Calculated properties

| Crystal | Space group | Method | Incompressibility [GPa] |
|---|---|---|---|
| CaRhAlSi2 | I-4m2 | HSE06 | 115 |
| Mg2NiAl3 | P63/mmc | PBEsol | 86 |
| Ir2PtAl4 | R-3m | PBEsol | 192 |
| CuRhPt4Al6 | I4/mmm | PBEsol | 160 |